DFT results

formula	symmetry	case	functional	result	observed
PbVF6	Fm-3m, #225	-	r2SCAN+U	theoretical density 3.90 g cm⁻³; energy above the lowest-energy combination of other phases 20 meV per atom	-
UTa4N5	R-3m, #166	-	DFT-r2SCAN	theoretical density 15.20 g cm⁻³; energy above the lowest-energy combination of other phases 83 meV per atom; E_coh 7.45 eV atom⁻¹; DOS at EF 0.36 per eV per atom	-
GdTh2As2Te	P6_3/mmc, #194	-	DFT-PBE	theoretical density 8.82 g cm⁻³; energy above the lowest-energy combination of other phases 69 meV per atom; E_coh 5.44 eV atom⁻¹; DOS at EF 0.75 per eV per atom	-
CaNiO3	R-3, #148	-	r2SCAN+U	theoretical density 4.36 g cm⁻³	-
Sr2CoWO6	I4/m, #87	-	DFT-r2SCAN	theoretical density 6.91 g cm⁻³	-
LiNi3	Imm2, #44	-	DFT-r2SCAN	theoretical density 7.21 g cm⁻³; energy above the lowest-energy combination of other phases 12 meV per atom; E_coh 3.87 eV atom⁻¹; DOS at EF 0.65 per eV per atom	-
ZrTa6Nb2S	P4/nmm, #129	no spin	DFT-PBE	theoretical density 12.53 g cm⁻³; E_coh 7.49 eV atom⁻¹; DOS at EF 1.17 per eV per atom	-
α-CuAlCl4	-	-	DFT-r2SCAN	theoretical density 2.61 g cm⁻³; energy above the lowest-energy combination of other phases -22 meV per atom; E_coh 3.51 eV atom⁻¹	-
RbMnBr2Cl2	R-3, #148	-	DFT-PBE	theoretical density 3.01 g cm⁻³; energy above the lowest-energy combination of other phases 27 meV per atom; E_coh 2.92 eV atom⁻¹	-
RbCaRu4SiAs3	I4/mmm	-	DFT-r2SCAN	theoretical density 6.43 g cm⁻³; energy above the lowest-energy combination of other phases -23 meV per atom; E_coh 4.80 eV atom⁻¹; DOS at EF 0.21 per eV per atom	-
Sc3B2N4	P-1, #2	-	DFT-r2SCAN	theoretical density 3.87 g cm⁻³; energy above the lowest-energy combination of other phases 353 meV per atom; E_coh 6.29 eV atom⁻¹; DOS at EF 0.24 per eV per atom	-
chalcopyrite LiAlTe2	-	-	DFT (LDA)	theoretical density 4.23 g cm⁻³	-
MnPt(CN)3	C2/m, #12	-	DFT-PBEsol	theoretical density 4.65 g cm⁻³	-
Y2CdO4	Fd-3m	-	DFT-PBE	theoretical density 5.33 g cm⁻³; E_coh 5.87 eV atom⁻¹	-
Tl2Hg3S4	C2/c, #15	-	DFT-r2SCAN	theoretical density 7.82 g cm⁻³; energy above the lowest-energy combination of other phases -8 meV per atom; E_coh 2.24 eV atom⁻¹	-
SrSmNiO4	I4mm, #107	-	DFT-PBE	theoretical density 6.77 g cm⁻³; energy above the lowest-energy combination of other phases 14 meV per atom; DOS at EF 0.18 per eV per atom	-
LaRhTe	Pnma, #62	-	DFT-r2SCAN	theoretical density 8.21 g cm⁻³; energy above the lowest-energy combination of other phases 8 meV per atom; E_coh 5.17 eV atom⁻¹; DOS at EF 0.026 per eV per atom	-
ilmenite-type MnSnO3	-	-	r2SCAN+U	theoretical density 6.08 g cm⁻³; energy above the lowest-energy combination of other phases 1 meV per atom	-
RbBaLaWO6	R3, #146	-	DFT-r2SCAN	theoretical density 6.68 g cm⁻³; energy above the lowest-energy combination of other phases 31 meV per atom; E_coh 6.07 eV atom⁻¹	-
Sc5Ta4N6	P-3m1, #164	-	DFT-r2SCAN	theoretical density 9.00 g cm⁻³; energy above the lowest-energy combination of other phases 38 meV per atom; E_coh 6.99 eV atom⁻¹; DOS at EF 0.23 per eV per atom	-
Ca4AgPSe2	Cmmm, #65	-	DFT-r2SCAN	theoretical density 3.53 g cm⁻³; energy above the lowest-energy combination of other phases 90 meV per atom; E_coh 3.99 eV atom⁻¹	-
SrNi2F6	P-31m	-	r2SCAN+rVV10	theoretical density 4.32 g cm⁻³; energy above the lowest-energy combination of other phases 24 meV per atom; E_coh 4.82 eV atom⁻¹	-
NaHF2	Fdd2, #43	-	DFT-PBE	theoretical density 1.75 g cm⁻³; energy above the lowest-energy combination of other phases 33 meV per atom; E_coh 3.63 eV atom⁻¹	NaHF2 (R-3m): density 2.14 g/cm³
AlB2-type LuB2	P6/mmm, #191	no spin	DFT-r2SCAN	theoretical density 9.79 g cm⁻³; E_coh 6.34 eV atom⁻¹; DOS at EF 0.263 per eV per atom	LuB2 (hexagonal, P6/mmm): density 9.76 g/cm³